Computed values

| compound | case | functional | remark | result |
|---|---|---|---|---|
| gas-phase reaction RuCl3I + HI → RuCl2I2 + HCl | - | PBE0-D3(BJ) on a saddle from the learned potential OrbMol-v2 | not checked against measurements; DFT didn't confirm this saddle; a ground state's spin is unsure | E_el(TS) − ΣE_el(isolated reactants) for the singlet path 18.7 kJ mol⁻¹ |
| gas-phase oxidative addition Rh(MeCp) + GeH4 → RhH(GeH3)(MeCp) | - | PBE0-D3(BJ) on a saddle from the learned potential OrbMol-v2 | not checked against measurements; DFT didn't confirm this saddle | ZPE-uncorrected energy of TS 2 of 2 relative to separated reactants, triplet path -114.3 kJ mol⁻¹ |
| gas-phase oxidative addition Ru(PhEt) + HF → RuH(PhEt)F | PhEt: ethylbenzene | ωB97M-V on a saddle from the learned potential OrbMol-v2 | not checked against measurements; DFT didn't confirm this saddle | E_el(TS) − ΣE_el(isolated reactants) for the singlet path 39.6 kJ mol⁻¹ |
| gas-phase ligand-exchange reaction PtH(CH3)(CO)2 + SiH4 → PtH2(CO)2 + SiH3CH3 | - | PW6B95-D3(BJ) on a saddle from the learned potential OrbMol-v2 | not checked against measurements; DFT didn't confirm this saddle | saddle-point electronic energy relative to the reactant asymptote on the singlet PES (step 2 of 2) 117.4 kJ mol⁻¹ |
| gas-phase oxidative addition Rh(C2H4)Cp + Cl2 → Rh(C2H4)CpCl2 | - | r2SCAN-D4 on a saddle from the learned potential OrbMol-v2 | not checked against measurements; DFT didn't confirm this saddle | E_el(TS) − ΣE_el(isolated reactants) for the singlet path -185.6 kJ mol⁻¹ |
| gas-phase reaction IrF6 + CH3SH → Ir(CH3S)F5 + HF | - | PBE0-D3(BJ) on a saddle from the learned potential OrbMol-v2 | not checked against measurements; DFT didn't confirm this saddle; strong spin-orbit coupling is left out | transition-state electronic energy relative to the separated reactants (quartet path, step 1 of 2) -53.2 kJ/mol |